formula  symmetry  functional  shear modulus [GPa]  Young's modulus [GPa]  Poisson ratio  density [g/cm³]  hydrostatic bulk modulus [GPa]  universal anisotropy index  measured
Y₃MgAg₃In₂  Amm2, #38  r²SCAN  28.4  75.4  0.33  6.69  72.1  2.4  -
PbLu₂S₄  Pnma, #62  r²SCAN  34.0  86.9  0.28  6.91  63.3  0.24  PbLu2S4 (phase not stated): density 6.964 g/cm³ (orthorhombic, X-ray density)
Ba2YScO5  Cmc21  r²SCAN  38.8  99.0  0.27  5.45  55.3  2.5  -
Co₂O₃  Pbca, #61  r2SCAN+U  178  440  0.24  6.60  279  0.14  Co2O3 (hexagonal): density 5.18 g/cm³
Fe₅(PO₄)₄  P-1, #2  r2SCAN+U  43.6  111  0.27  3.59  73.0  0.68  -
V4O5(PO4)2  P1  r2SCAN+U  73.6  182  0.24  3.91  111  0.58  -
Mg6InGa6  Immm  r²SCAN  13.9  38.2  0.38  4.35  51.8  0.16  -
Cr₂MnB₂  P4/mbm, #127  r²SCAN  209  484  0.16  6.68  237  0.10  -
Co₂NiGe₂  Pmma, #51  r²SCAN  98.1  251  0.28  8.71  191  0.33  -
Y₂NiGa₂  C2/m, #12  r²SCAN  39.4  102  0.30  6.12  83.5  0.53  -
Hf2NbVGe2  Immm  r²SCAN  84.1  215  0.28  10.3  161  1.5  -
CaLa2Ni2  Cmmm  r²SCAN  12.4  33.5  0.35  5.41  36.0  1.0  -
FeZr₆Cl₁₄  Cmce, #64  r2SCAN+rVV10  15.1  37.7  0.25  3.40  24.7  0.71  -
CaScAgSn  F-43m, #216  r²SCAN  30.0  77.4  0.29  5.50  61.4  0.41  -
LaIrZn2Al  Imm2  r²SCAN  26.9  73.7  0.37  8.41  92.8  1.4  -
LiMgPtSb  F-43m  r²SCAN  34.2  91.5  0.34  8.50  94.3  3.1  -
Sc₄Cu₂ZnGa  R-3m, #166  r²SCAN  44.1  114  0.29  5.15  89.8  1.2  -
Tb2Mn12P7  P-6  r²SCAN  77.4  180  0.16  6.67  88.9  0.05  -
La₂MnScSe₆  P2₁/c, #14  r2SCAN+rVV10  28.7  75.2  0.31  5.73  64.2  0.44  -
orthorhombic NaClO₄  Cmcm, #63  r²SCAN  12.7  32.8  0.29  2.57  25.9  3.1  density 2.5 g/cm³ (orthorhombic, single crystal)
Y₂IrPt₃Ge₄  P-4m2, #115  r²SCAN  48.6  132  0.36  11.4  156  0.50  -
LaAl2Si2  P-3m1  r²SCAN  43.2  109  0.26  3.80  76.9  0.60  -
NbWB₂  Pmc2₁, #26  r²SCAN  197  488  0.24  11.4  314  0.16  -
LaFe₃Al₉  C2/m, #12  r²SCAN  78.3  188  0.20  4.49  104  0.17  -
Ca₃ZnIn₃Ge₂  P-62m, #189  r²SCAN  33.6  83.3  0.24  5.28  53.1  0.13  -
ScTi₄Ir₅  P4/mmm, #123  r²SCAN  90.1  238  0.32  13  222  0.21  -
La₂Ir₃CuP₄  P-4m2, #115  r²SCAN  68.5  180  0.32  10.1  162  0.12  -
Nb₂CSeS  P3m1, #156  r2SCAN+rVV10  47.9  118  0.23  6.14  57.8  5.2  -
Rh₂HfSn  I4/mmm, #139  r²SCAN  73.1  195  0.33  12.5  197  0.70  -
Li2Ga2GeS6  Fdd2  r²SCAN  18.5  46.9  0.27  2.89  32.9  0.36  -
Zr2Co6B  Fm-3m  r²SCAN  90.6  238  0.31  8.54  210  0.23  -
Co₂GaAl  P4/mmm, #123  r²SCAN  108  271  0.25  7.75  183  0.79  -